Simulation summary

Q: What does MACE-MPA-0 (machine-learned potential) give for BeHg$_{2}$ZnTe$_{4}$ (R3m, no. 160) (+2.4% biaxial strain parallel to (10$\bar{1}$0), zero out-of-plane strain) (remark: without LO-TO splitting)?
A: The highest zone-center phonon is 438 cm-1.

Q: What does PBEsol+SOC give for CoNiZnSn (F-43m)?
A: The magnetic moment is 0.13 μB/atom.